ScTe (P-6m2) by PBEsol -> resistivity at 300 K 39.8 μΩ cm
tetragonal Sc2ZrTiCu8 (I4/mmm) by HSEsol -> calculated band gap 0.00 eV